Computed values

orthorhombic PdPt6Zn5 (Immm, orthorhombic)
functional: r2SCAN
main component Vzz of the EFG tensor at Pd: -0.99 ×10²¹ V/m²
EFG asymmetry (Pd): 0.31
magnitude of the Pd quadrupole coupling constant: 15.8 MHz
highest nuclear quadrupole resonance frequency of palladium: 4.66 MHz

Cu2HgSnSe4 (Pmn21)
functional: r²SCAN+rVV10
main component Vzz of the EFG tensor at Hg: -2.79 ×10²¹ V/m²
EFG asymmetry (Hg): 0.47

monoclinic MnPt2Zn6 (C2/m, monoclinic)
functional: r2SCAN
main component Vzz of the EFG tensor at Pt: -2.68 ×10²¹ V/m²
EFG asymmetry (Pt): 0.62

triclinic Pt2Ag2Au5 (P-1, triclinic)
functional: r2SCAN
main component Vzz of the EFG tensor at Pt: 2.12 ×10²¹ V/m²
EFG asymmetry (Pt): 0.16